Computed values

Ta3W2N5 (P-6m2, no. 187), neutral V_N defect (site 3 of 3), vs. pure elements, 40 atoms/cell / hybrid DFT (HSE06) (remark: doubtful: it includes the strain energy of another functional's geometry) / defect formation enthalpy ΔHf 3.77 eV
Ca2MgPt4Ge3 (C222, no. 21), neutral V_Pt defect (site 2 of 3), 30-atom supercell / hybrid DFT (HSE06) / mean density of states in a window of roughly ±0.4 eV centred on EF 0.369 states/eV per atom
MoReS2Te2 (P3m1) / HSE06+D3(BJ) / mean density of states in a window of roughly ±0.4 eV centred on EF 0.361 states/eV per atom
ZnMoO4 (zinc molybdate) (P2/c, no. 13), (110) facet, 10.8-Å-thick slab / DFT (PBEsol) / E_vac − E_CBM 5.81 eV
TaPd (P4/nmm), Ti substituting for Pd, 1 in 16 / SevenNet-l3i5 (machine-learned potential) / substitution energy E_sub 0.66 eV
Ni3InSn2 (P6/mmm, no. 191) / DFT (r2SCAN) / mean density of states in a window of roughly ±0.4 eV centred on EF 0.413 states/eV per atom
Mg4Ag2Cu (R-3m, no. 166), Al_Mg defect (11-fold site), 1 of 16 replaced / DFT (LDA) (remark: doubtful: it includes the strain energy of another functional's geometry) / substitution energy E_sub -0.03 eV
Nb4GaC3 (P63/mmc) / DFT (r2SCAN) / mean density of states in a window of roughly ±0.4 eV centred on EF 0.294 states/eV per atom
V3C (Pmmn, no. 59), (100) facet, 10.4-Å-thick slab / HISS / E_vac − EF 4.59 eV
Bi6O3GeS5 (Cm), far pair / BEEF-vdW (remark: doubtful) / total magnetic moment per cell 1.996 μ_B
La2InBi5 (Cmmm), Pb substituting for In, 1 in 4 / DFT (LDA) / mean density of states in a window of roughly ±0.4 eV centred on EF 0.537 states/eV per atom
Ni3CuAl2 (P4/mmm, no. 123), (110) facet, 4.1-Å-thick slab / r²SCAN+rVV10 / surface energy γ 2.03 J/m2
SrYCuS3 (P21/m, no. 11) / DFT (PBEsol) / arithmetic mean of the Voigt and Reuss shear moduli 35.52 GPa / Young's modulus (Voigt–Reuss–Hill average) 89.38 GPa / isotropic Poisson ratio (VRH) 0.258 / longitudinal sound velocity vl (polycrystalline) 5.055 km/s / transverse wave speed cT in a polycrystalline solid 2.886 km/s
Sc3Zn4Al2 (C2/m, no. 12), (001) facet, 7.3-Å-thick slab / DFT (r2SCAN) / surface energy γ 1.32 J/m2
ZrTaN3 (Pnma, no. 62), (100) facet, 8.6-Å-thick slab / DFT (PBEsol) / IP 5.53 eV
güggenite (MgCu2O3), F_O defect (5-fold site), 8.33% F doping / DFT (r2SCAN) / mean density of states in a window of roughly ±0.4 eV centred on EF 0.378 states/eV per atom
AuCu2Zn (Pmm2, no. 25) / MACE-MPA-0 (machine-learned potential) / arithmetic mean of the Voigt and Reuss shear moduli 34.77 GPa / Young's modulus (Voigt–Reuss–Hill average) 95.18 GPa / isotropic Poisson ratio (VRH) 0.369 / longitudinal sound velocity vl (polycrystalline) 3.816 km/s / transverse wave speed cT in a polycrystalline solid 1.740 km/s / Debye temperature from elastic constants 241.8 K
LaCoC2 (Cc, no. 9), (010) facet, 5.4-Å-thick slab / r²SCAN+rVV10 / E_vac − E_CBM 2.71 eV
Sr2Sc2O5 (C2/m, no. 12) / SevenNet-l3i5+D3(BJ) (machine-learned potential) / mean atomic volume 14.7 Å^3/atom
La3NiAl5 (P31m, no. 157), Ge_Al defect (9-fold site), 1 of 15 replaced / hybrid DFT (HSE06) / mean density of states in a window of roughly ±0.4 eV centred on EF 0.413 states/eV per atom
Hg3As2Cl2 (P-1), Br substituting for Cl, 1 in 10 / r²SCAN+D3(BJ) / substitution energy E_sub 0.18 eV
TiTa2Se4 (C2/m), (110) surface, 13.1 Å film / hybrid DFT (HSE06) (remark: doubtful: it includes the strain energy of another functional's geometry) / surface energy γ 0.80 J/m2
GeSbSe3 (R-3, no. 148) / TASK / computed Eg 0.81 eV
Pd3CuAu4 (Cmmm, no. 65) / PET-OMAD-S (machine-learned potential) / enthalpy of formation -0.09 eV/atom
Lu2O2Se (lutetium oxyselenide) (P-3m1, no. 164), (11-20) facet, 5.6-Å-thick slab / DFT (PBEsol) / IP 4.27 eV
Ni6V6O19Cl2 (P1, no. 1), well-separated dopants / AM05 (remark: doubtful) / computed HOMO-LUMO gap 0.000 eV
Al2InSi3C3N3 (P31m, no. 157) / PBE0 / computed Eg 4.85 eV
Ta2NbWC3 (R3m, no. 160), (11-20) facet, 6.2-Å-thick slab / vdW-DF-cx (remark: doubtful: it includes the strain energy of another functional's geometry) / surface energy γ 3.74 J/m2
Li12TaBi3O16 (R3m, no. 160) / MACE-MPA-0 (machine-learned potential) / arithmetic mean of the Voigt and Reuss shear moduli 48.70 GPa / Young's modulus (Voigt–Reuss–Hill average) 122.4 GPa / maximum zone-centre phonon frequency ω_max of the modelled cell 774.6 1/cm / formation energy referenced to the I-43m phases of Li3BiO4 and Li3TaO4 -8.598 meV/atom / isotropic Poisson ratio (VRH) 0.257 / longitudinal sound velocity vl (polycrystalline) 5.126 km/s
Cs2AuAs (Cmcm, no. 63), neutral V_Cs defect, 32-atom supercell / DFT (PBEsol) (remark: doubtful: the moment doesn't fit the electron count, so bands are partly filled on this k-mesh) / total magnetic moment per cell 0.582 μ_B / maximum site-projected spin moment 0.050 μ_B
Mg5Pt6Al (Immm), neutral Pt-on-Mg antisite (site 2 of 3), 24-atom cell, from the pure elements / SCAN+rVV10 (remark: doubtful: it includes the strain energy of another functional's geometry) / defect formation enthalpy ΔHf 1.96 eV
In3Ga3P5As (P3m1, no. 156), neutral P_Ga defect (site 2 of 3), 36-atom supercell / DFT (PBEsol) (remark: doubtful) / total magnetic moment per cell 0.123 μ_B / maximum site-projected spin moment 0.015 μ_B